Simulation summary

[optB88-vdW//r2SCAN+rVV10] bare ruthenium(0001), reaction C8H17S* → C8H17* + S* at a full inhibitor layer of 1-octanethiol (bound by OctSH → C8H17S* + ½ H2; 5.7 per nm²), supercell area of 1.57 nm² (remark: r2SCAN+rVV10 missed its lab check on layers' densities and losses; the products may lie far above their lowest places): ΔE_rxn (adsorbed products) = 0.37 eV
[transition-state theory on rev-vdW-DF2//r2SCAN+rVV10] wurtzite-type CoO(0001) surface with a bridging OH coverage of 5.7 nm⁻² (model of the native oxide of Co), reaction MoO2Cl2 → MoO2Cl2* (between the inhibitors) at a full inhibitor layer of 3-hexyne (bound by hexyne + H* → C6H11*; 2.8 per nm²), less one molecule per cell,, 1.40 nm² surface unit cell, gas-phase pressure of 10 Pa (remark: not checked against measurements; a lower path may exist; a surface atom is drawn up, over an unknown barrier; from a constrained structure, not a true saddle; the reference layer relaxed to a lower form; the top may be a constrained point on the way into the layer; this method nearly closes the oxide's gap; with estimated vibrations): decadic logarithm of the rate coefficient in s⁻¹ for reaction out of the adsorbed state at 400 °C = -0.6
[rev-vdW-DF2//r2SCAN+rVV10] amorphous SiO2 with 4.1×10¹⁴ OH/cm², H2O adsorbed on a full inhibitor layer of (dimethylamino)dimethyl(octyl)silane (bound by SiMe2(nOct)(NMe2) + H* → SiC10H23* + C2H7N; 2.8 per nm²), supercell area of 1.45 nm² (remark: r2SCAN+rVV10 missed its lab check on layers' densities and losses; one patch of a glass that a learned potential made; the reference surface relaxed to a lower form; the slab has a lower form): adsorption energy for molecular (undissociated) adsorption, negative if favourable = -0.32 eV
[transition-state theory on rev-vdW-DF2//r2SCAN+rVV10] wurtzite ZnO(0001) surface hydroxylated with 5.6 OH/nm² at bridging sites, reaction O-H* + Hf(NMe2)4 → O-Hf(NMe2)3* + HNMe2 (Hf(NMe2)4 = tetrakis(dimethylamido)hafnium) at a full inhibitor layer of aniline (bound by aniline + OH* → C6H6N* + H2O; 4.9 per nm²), 1.44 nm² surface unit cell, gas-phase pressure of 10 Pa (remark: not checked against measurements; from a constrained structure, not a true saddle; the final products' energy is unknown; the polar slab has an unscreened field; with estimated vibrations): common logarithm of the net per-site reaction rate in s⁻¹ at 150 °C, competition from other reactions ignored = -82.9, common logarithm of the net per-site reaction rate in s⁻¹ at 250 °C, competition from other reactions ignored = -68.5, common logarithm of the net per-site reaction rate in s⁻¹ at 350 °C, competition from other reactions ignored = -58.7
[transition-state theory on optB88-vdW//r2SCAN+rVV10] TiN(100) (clean surface), reaction Mo(CO)6 → Mo(CO)5* + CO* at a full inhibitor layer of ethanol (bound by EtOH → C2H5O* + ½ H2; 6.7 per nm²), 1.78 nm² surface unit cell, gas-phase pressure of 10 Pa (remark: not checked against measurements; from a constrained structure, not a true saddle; with estimated vibrations): log10(k_−1/s⁻¹) for the reverse step at 250 °C = 3.5
[transition-state theory on optB88-vdW//r2SCAN+rVV10] hydroxylated monoclinic ZrO2(-111), with 4.5 bridging OH per nm², carrying the product of Ru(dmbd)(CO)3 → Ru(dmbd)(CO)2* + CO, reaction Ru(dmbd)(CO)2* + H2 → Ru(dmbd)(CO)(H2)* + CO, 1.33 nm² surface unit cell, gas-phase pressure of 10 Pa (remark: not checked against measurements): decadic logarithm of the rate coefficient in s⁻¹ for reaction out of the adsorbed state at 250 °C = -3.6
[transition-state theory on r2SCAN+rVV10] amorphous HfO2 with 6.7×10¹⁴ OH/cm², reaction O-H* + HfCl4 → O-HfCl3* + HCl at a full inhibitor layer of pinacolborane (bound by HBpin + H* → BC6H12O2* + H2; 3.3 per nm²), less one molecule per cell,, 1.19 nm² surface unit cell, gas-phase pressure of 10 Pa (remark: not checked against measurements; from a constrained structure, not a true saddle; one patch of a glass that a learned potential made; the rate leaves out the wait in a deeper state, so may be far too fast; the top may be a constrained point on the way into the layer; with estimated vibrations): log10 of the prefactor of the reaction from the adsorbed state in s⁻¹ at 250 °C = 12.5, decadic logarithm of the rate coefficient in s⁻¹ for reaction out of the adsorbed state at 250 °C = 12.7, log10(k_−1/s⁻¹) for the reverse step at 250 °C = 7.8, base-10 logarithm of the reactive sticking coefficient, 250 °C = -0.1
[transition-state theory on optB88-vdW//r2SCAN+rVV10] bare rhodium(111), MoCl5 adsorbed on a full inhibitor layer of butanethiol (bound by BuSH → C4H9S* + ½ H2; 7.0 per nm²), less one molecule per cell,, supercell area of 0.99 nm² (remark: not checked against measurements; each molecule is taken to wait as the bound ion; its electronic state is in doubt; r2SCAN+rVV10's magnetism here may be an artefact; the adsorbed precursor is ionized, so this holds only at about one per cell; the reference layer relaxed to a lower form; with estimated vibrations): molecular desorption activation energy from the local Arrhenius slope at 400 °C = 1.27 eV, base-10 logarithm of the rate constant for desorption of the intact molecule in s⁻¹ at 250 °C = 4.6, base-10 logarithm of the rate constant for desorption of the intact molecule in s⁻¹ at 400 °C = 7.3, base-10 logarithm of the rate constant for desorption of the intact molecule in s⁻¹ at 550 °C = 9.0